PBE predicts that LaCeBr6 (space group P-6) (-1% uniaxial strain along [11-20]) has a net magnetic moment μ of 0.12 μ_B/atom.
PBE predicts that PdFe2 (space group Immm) has a net magnetic moment μ of 1.96 μ_B/atom.
MS2 gives monoclinic Cr3Se4 (+1% uniaxial strain along [010]) a net magnetic moment μ of 1.43 μ_B/atom.
PBE predicts that CoNi2Cu (space group No. 10) (-3.6% biaxial strain in the (010) plane, other dimensions held) has a net magnetic moment μ of 0.65 μ_B/atom.
LDA predicts that InMnO3 (space group No. 194) (-2.4% biaxial strain in the (0001) plane, other dimensions held) (remark: not the ground state) has a net magnetic moment μ of 0.74 μ_B/atom.
PBEsol predicts that Ti5Cr2N7 (space group No. 12) (C2/m order with 38% unlike pairs) has a net magnetic moment μ of 0.20 μ_B/atom.
LDA gives MnAu (space group No. 221) (on the lattice of MnPd) a net magnetic moment μ of 0.00 μ_B/atom.
PBE+U gives CuFeSiO4 (space group No. 62) a net magnetic moment μ of 0.43 μ_B/atom.
SCAN predicts that LiRu3Si2 (space group P6/mmm) (on the lattice of YRu3Si2) has a net magnetic moment μ of 0.39 μ_B/atom.
r²SCAN gives Mg2GeCrO5 (space group No. 129) a net magnetic moment μ of 0.44 μ_B/atom.
AM05 gives Fe2CoPt (space group No. 38) (+3% uniaxial strain along [001]) a net magnetic moment μ of 1.91 μ_B/atom.
r²SCAN gives KMnAsO4 (space group No. 33) a net magnetic moment μ of 0.00 μ_B/atom.